Task: estimate the HSE06 result for MoAsP in #29 (+1% biaxial strain in the (001) plane).
Answer: V/N 15.7 A^3/atom